Calculated properties

Formula; Space group; System; Functional; Remark; Energy of formation [eV/atom]; measured
Cr2Co2SiGe; P-6m2; 1:1 superlattice; DFT-LDA; doubtful; -0.2; -
purple gold (AuAl2); -; -; GGA-PBEsol; -; -0.5; formation enthalpy -30.2 kcal/mol (298 K)
La2Ir3NiAs2P2; P2; 2 + 2 superlattice; MACE-MPA-0 (machine-learned potential); -; -0.9; -
Cd2TeSSe4; C2/m; 2:2 superlattice; SevenNet-0 (machine-learned potential); -; -0.1; -
Mo2AlN; P-6m2; -; rMS-RPBEl; doubtful: it includes the strain energy of another functional's geometry; -0.2; -
Y3Sc3Zn2N2; R-3m; 2 + 2 superlattice; GGA-PBEsol; -; -0.9; -
NaTiS2; P-3m1; -; BLYP; doubtful: it includes the strain energy of another functional's geometry; -1.5; -
Pt4CuAuIn2; P4/mmm; 1 + 1 superlattice; SevenNet-l3i5 (machine-learned potential); -; -0.4; -
MoW3; Immm; -; GGA-PBEsol; -; 0.0; -
Ni3Au; C2/m; -; DFT-LDA; doubtful: it includes the strain energy of another functional's geometry; 0.2; -
cubic perovskite BaNbO3; -; -; GGA-PBEsol; -; -3.0; -
Ti3S; Cmcm; -; r2SCAN+SOC; -; -0.9; -
TiMoMgC; P6_3mc; -; r²SCAN; -; -0.3; -
CuInSeS; Pm; 2 + 2 superlattice; r²SCAN; -; -0.6; -
Yb2PdPtSb2; P-4m2; 1:1 superlattice; r²SCAN; -; -1.1; -
CaYS2; P4/mmm; -; rMS-RPBEl; doubtful: it includes the strain energy of another functional's geometry; -2.0; -
Ta6FeRu; C2/m; 2:2 superlattice; GGA-PBEsol; -; -0.1; -
Zr4Ta2BiSb; P4/mmm; 2:2 superlattice; r²SCAN; -; -0.3; -
MgCo2In; P4/mmm; -; WC; doubtful: it includes the strain energy of another functional's geometry; 0.2; -
Ru2Pt3; R-3m; -; SevenNet-0 (machine-learned potential); -; 0.0; -
SbNbO4; Cmc2_1; -; SevenNet-l3i5 (machine-learned potential); -; -2.0; -
YScAu2Cd2; P4/mmm; 1 + 1 superlattice; DFT-LDA; doubtful: it includes the strain energy of another functional's geometry; -0.6; -
CuNiZn2Ge; P2/m; 1:1 superlattice; HSE; -; -0.1; -
Mn4Fe2Pb3Ge3; Pmma; 2 + 2 superlattice; GGA-PBEsol; -; 0.1; -
VB; Pnma; -; GGA-PBEsol; -; -0.9; VB (Cmcm): formation enthalpy -33.1 kcal/mol (298 K)
SrPt2SnSi; P4/nmm; -; vdW-DF-cx; doubtful: it includes the strain energy of another functional's geometry; -0.9; -
Ag2SnAsS4; P1; -; GGA-PBEsol; -; -0.2; -
RbHSO3; P-1; -; DFT-LDA; doubtful: it includes the strain energy of another functional's geometry; -1.8; -
ZnHgAs2P2; C2; 1:1 superlattice; r²SCAN; -; -0.1; -
NbP2; C2/m; -; TM; -; -0.8; -
Hf2Ru2SiGe; P-6m2; 1:1 superlattice; AM05; -; -0.7; -
Pd4Ag2AlGa; Pmmm; 2 + 2 superlattice; WC; doubtful: it includes the strain energy of another functional's geometry; -0.5; -